DFT results

Formula	Space group	Method	Formation energy by a learned potential [eV per atom]	Height by a learned potential above the mixture, or above the other try [meV per atom]	Pressure by a learned potential at DFT's cell [GPa]
WMgSr2O6	#14	the learned potential PET-OMATPES (at r²SCAN's structures)	-3.065	-58	1
Zr5Ga4	P63/mcm	the learned potential PET-OMATPES (at r²SCAN's structures)	-0.625	36	0.3
ThCsCl5	#62	the learned potential PET-MAD (at r²SCAN+rVV10's structures)	-2.507	22	0.5